crystal; symmetry; case; method; remark; surface energy [J/m²]; expt.
TaNbSe3(010) slab; P2_1/m; 5.2 Å film; GGA-PBE; -; 0.65; -
MgZn2Se3; Imm2; (010) surface, 12.2 Å film; GGA-PBE; doubtful: it includes the strain energy of another functional's geometry; 0.37; -
indium metal(001) slab; I4/mmm; 8.6 Å film; MACE-MPA-0 (machine-learned potential); doubtful; 0.35; In (I4/mmm): mean surface energy = 0.6 J/m²
Ir2Co(100) slab; Immm; 4.0 Å film; PET-OMat-S (machine-learned potential); -; 2.70; -
fcc copper(111) slab; -; 22.7 Å film; PET-OMat-S (machine-learned potential); -; 1.42; Cu (Fm-3m): mean surface energy = 1.67 J/m²
dicesium trisulfide(100) slab; Cmc2_1; 7.6 Å film; LDA; doubtful: it includes the strain energy of another functional's geometry; 0.30; -
Cd5Se3Te2(100) slab; Imm2; 9.0 Å film; GGA-PBE; -; 0.23; -
CoNi2Si6(10-10) slab; P-3m1; 13.0 Å film; GGA-PBEsol; -; 1.82; -